Formula & Space group & Method & Result & measured \\
\hline
neodymium samarium tantalum oxide (NdSm$_2$Ta$_3$O$_{12}$) & P2$_1$/c, no. 14 & DFT (r2SCAN) & clamped-ion dielectric permittivity ε(∞) 4.65; lowest zone-centre optical mode frequency 45 cm⁻¹; highest Γ-point phonon frequency including LO–TO splitting 863 cm⁻¹ & - \\
scandium hafnium oxide (Sc$_2$HfO$_5$) & P$\bar{1}$, no. 2 & DFT (r2SCAN) & clamped-ion dielectric permittivity ε(∞) 4.42; lowest zone-centre optical mode frequency 98 cm⁻¹; highest Γ-point phonon frequency including LO–TO splitting 754 cm⁻¹ & - \\
orthorhombic perovskite ScAlO$_3$ & - & hybrid DFT (HSE06) & clamped-ion dielectric permittivity ε(∞) 3.87; lowest zone-centre optical mode frequency 147 cm⁻¹; highest Γ-point phonon frequency including LO–TO splitting 825 cm⁻¹ & - \\
calcium magnesium sulfide (CaMgS$_2$) & Pmmn, no. 59 & DFT (r2SCAN) & clamped-ion dielectric permittivity ε(∞) 4.79; lowest zone-centre optical mode frequency 97 cm⁻¹; highest Γ-point phonon frequency including LO–TO splitting 388 cm⁻¹ & - \\
zinc hafnium tantalum oxide (ZnHfTa$_2$O$_8$) & C2/c, no. 15 & hybrid DFT (HSE06) & clamped-ion dielectric permittivity ε(∞) 4.34; lowest zone-centre optical mode frequency 66 cm⁻¹; highest Γ-point phonon frequency including LO–TO splitting 860 cm⁻¹ & - \\
silver tantalum oxide (AgTaO$_3$) & R$\bar{3}$c, no. 167 & DFT (r2SCAN) & clamped-ion dielectric permittivity ε(∞) 5.91; lowest zone-centre optical mode frequency 52 cm⁻¹; highest Γ-point phonon frequency including LO–TO splitting 927 cm⁻¹ & - \\
BaVO$_2$(AsO$_4$) & P2$_1$/c, no. 14 & DFT (r2SCAN) & clamped-ion dielectric permittivity ε(∞) 3.57; lowest zone-centre optical mode frequency 48 cm⁻¹; highest Γ-point phonon frequency including LO–TO splitting 993 cm⁻¹ & - \\
orthorhombic CaTa$_2$O$_6$ & - & hybrid DFT (HSE06) & clamped-ion dielectric permittivity ε(∞) 4.24; lowest zone-centre optical mode frequency 48 cm⁻¹; highest Γ-point phonon frequency including LO–TO splitting 922 cm⁻¹ & - \\
Zn4Ga3Al5O16 & R32 & hybrid DFT (HSE06) & clamped-ion dielectric permittivity ε(∞) 3.34; lowest zone-centre optical mode frequency 133 cm⁻¹; highest Γ-point phonon frequency including LO–TO splitting 787 cm⁻¹ & - \\
aluminum hafnium oxide (Al$_2$HfO$_5$) & Cmcm, no. 63 & HSEsol & clamped-ion dielectric permittivity ε(∞) 3.24; lowest zone-centre optical mode frequency 70 cm⁻¹; highest Γ-point phonon frequency including LO–TO splitting 952 cm⁻¹ & - \\
calcium ferrite-type MgAl$_2$O$_4$ & - & DFT (r2SCAN) & clamped-ion dielectric permittivity ε(∞) 3.09; lowest zone-centre optical mode frequency 118 cm⁻¹; highest Γ-point phonon frequency including LO–TO splitting 901 cm⁻¹ & MgAl2O4 (Fd-3m): electronic permittivity = 2.96 (square of refractive index) \\
calcium hafnium zirconium oxide (Ca$_2$HfZrO$_6$) & R3, no. 146 & DFT (r2SCAN) & clamped-ion dielectric permittivity ε(∞) 3.76; lowest zone-centre optical mode frequency 143 cm⁻¹; highest Γ-point phonon frequency including LO–TO splitting 685 cm⁻¹ & - \\
alpha-Sr$_3$(PO$_4$)$_2$ & - & hybrid DFT (HSE06) & clamped-ion dielectric permittivity ε(∞) 2.88; lowest zone-centre optical mode frequency 60 cm⁻¹; highest Γ-point phonon frequency including LO–TO splitting 1175 cm⁻¹ & - \\
ordered Ba$_{0.8}$Sr$_{0.2}$O & I4/m, no. 87 & PBE0 & clamped-ion dielectric permittivity ε(∞) 3.61; lowest zone-centre optical mode frequency 67 cm⁻¹; highest Γ-point phonon frequency including LO–TO splitting 427 cm⁻¹ & - \\
gadolinium tantalum oxide (GdTaO$_4$) & P2$_1$/c, no. 14 & HSE06, on the structure from r2SCAN & clamped-ion dielectric permittivity ε(∞) 4.39 & - \\
cadmium tin selenide (Cd$_{14}$SnSe$_{16}$) & Cm, no. 8 & DFT (r2SCAN) & clamped-ion dielectric permittivity ε(∞) 6.75 & - \\
Dy2MgGeO6 & P21/c & hybrid DFT (HSE06) & clamped-ion dielectric permittivity ε(∞) 3.78; lowest zone-centre optical mode frequency 90 cm⁻¹; highest Γ-point phonon frequency including LO–TO splitting 702 cm⁻¹ & - \\
Tb2GaAlO6 & P21/c & hybrid DFT (HSE06) & clamped-ion dielectric permittivity ε(∞) 3.89; lowest zone-centre optical mode frequency 96 cm⁻¹; highest Γ-point phonon frequency including LO–TO splitting 718 cm⁻¹ & - \\
bastnäsite-(La) (La(CO$_3$)F) & - & DFT (r2SCAN) & clamped-ion dielectric permittivity ε(∞) 3.17; lowest zone-centre optical mode frequency 52 cm⁻¹; highest Γ-point phonon frequency including LO–TO splitting 1568 cm⁻¹ & - \\
yttrium magnesium zirconium oxide (Y$_2$MgZrO$_6$) & P2$_1$/c, no. 14 & r2SCANh & clamped-ion dielectric permittivity ε(∞) 3.93; lowest zone-centre optical mode frequency 91 cm⁻¹; highest Γ-point phonon frequency including LO–TO splitting 706 cm⁻¹ & - \\
Ba$_2$O(O$_2$) & P4/nmm, no. 129 & DFT (r2SCAN) & clamped-ion dielectric permittivity ε(∞) 3.70; lowest zone-centre optical mode frequency 35 cm⁻¹; highest Γ-point phonon frequency including LO–TO splitting 916 cm⁻¹ & - \\
calcium gadolinium tantalum oxide (Ca$_2$GdTaO$_6$) & P2$_1$/c, no. 14 & PBEsol, on the structure from r2SCAN & clamped-ion dielectric permittivity ε(∞) 4.60 & - \\
Li$_4$Be$_3$V$_3$O$_{12}$Cl & P$\bar{4}$3n, no. 218 & r2SCAN+U & clamped-ion dielectric permittivity ε(∞) 3.05; lowest zone-centre optical mode frequency 105 cm⁻¹; highest Γ-point phonon frequency including LO–TO splitting 960 cm⁻¹ & - \\
lanthanum tungsten oxide (La$_2$WO$_6$) & P2$_1$2$_1$2$_1$, no. 19 & DFT (r2SCAN) & clamped-ion dielectric permittivity ε(∞) 4.29; lowest zone-centre optical mode frequency 39 cm⁻¹; highest Γ-point phonon frequency including LO–TO splitting 851 cm⁻¹ & - \\
nickel tantalum oxide (NiTa$_2$O$_6$) & P4$_2$/mnm, no. 136 & HSE06, on the structure from r2SCAN+U & clamped-ion dielectric permittivity ε(∞) 4.81 & - \\
GaAl3O6 & Pc & DFT (r2SCAN) & clamped-ion dielectric permittivity ε(∞) 3.43; lowest zone-centre optical mode frequency 177 cm⁻¹; highest Γ-point phonon frequency including LO–TO splitting 850 cm⁻¹ & - \\
barium tantalum oxide (BaTa$_2$O$_6$) & Pmma, no. 51 & DFT (r2SCAN) & clamped-ion dielectric permittivity ε(∞) 4.63; lowest zone-centre optical mode frequency -45 cm⁻¹; highest Γ-point phonon frequency including LO–TO splitting 922 cm⁻¹ & - \\
calcium erbium tantalum oxide (Ca$_2$ErTaO$_6$) & R3, no. 146 & DFT (r2SCAN) & clamped-ion dielectric permittivity ε(∞) 3.75; lowest zone-centre optical mode frequency 122 cm⁻¹; highest Γ-point phonon frequency including LO–TO splitting 742 cm⁻¹ & - \\
NaBeAsO$_4$ & I$\bar{4}$, no. 82 & DFT (r2SCAN) & clamped-ion dielectric permittivity ε(∞) 2.62; lowest zone-centre optical mode frequency 132 cm⁻¹; highest Γ-point phonon frequency including LO–TO splitting 981 cm⁻¹ & - \\
scandium oxide (Sc$_2$O$_3$) & R$\bar{3}$c, no. 167 & hybrid DFT (HSE06) & clamped-ion dielectric permittivity ε(∞) 4.04; lowest zone-centre optical mode frequency 211 cm⁻¹; highest Γ-point phonon frequency including LO–TO splitting 740 cm⁻¹ & Sc2O3 (Ia-3): electronic permittivity = 3.96 (square of refractive index) \\
lutetium hafnium tantalum oxide (LuHfTaO$_6$) & P2$_1$2$_1$2$_1$, no. 19 & hybrid DFT (HSE06) & clamped-ion dielectric permittivity ε(∞) 4.23; lowest zone-centre optical mode frequency 51 cm⁻¹; highest Γ-point phonon frequency including LO–TO splitting 864 cm⁻¹ & - \\
strontium calcium tungsten oxide (SrCa$_2$WO$_6$) & R3, no. 146 & hybrid DFT (HSE06) & clamped-ion dielectric permittivity ε(∞) 3.73; lowest zone-centre optical mode frequency 65 cm⁻¹; highest Γ-point phonon frequency including LO–TO splitting 837 cm⁻¹ & - \\